Computed values

Compound  Space group  Case  Functional  Calculated direct band gap [eV]  measured
InGaSSe  P-6m2  biaxially strained by +1.5% in the (0001) plane  r2SCAN+D4  0.857  -
NaLiLa2Hf4O12  P1  on the lattice of NaLiLa2Ti4O12  HSE06 hybrid DFT  5.192  -
SbInSeTe$_{2}$  -  freestanding sheet  HSEsol  1.131  -
Cd$_{3}$ZnS$_{4}$  P3m1  using the Cd$_{3}$ZnSe$_{4}$ cell parameters  PBE0@PBE  2.621  -
rutile (titanium(IV) oxide)  -  biaxially strained by +0.5% in the (001) plane  GW (G₀W₀@PBEsol)  3.269  unstrained TiO2 (rutile, P42/mnm): smallest direct gap 3.2 eV
InGaO3  R32  -0.75% biaxial strain in the (0001) plane  HSE06@PBE  3.086  unstrained InGaO3 (β-Ga2O3 type, C2/m): band gap 3.3 eV (approximate)
GaAlAs2  P3m1  -  HSE06@PBE  1.631  -
SnSiO4  Cmmm  -  HSE06 hybrid DFT  4.024  -